HSE06 hybrid DFT predicts that Sr2Cu3O5 (Cmmm) (+1.6% uniaxial strain along [100]) has a density of states within about 0.2 eV of the Fermi level of 0.256 states/eV per atom, an energy relative to the unstrained cell of 1.675 meV/atom and a uniaxial stress, positive in tension of 2.568 GPa.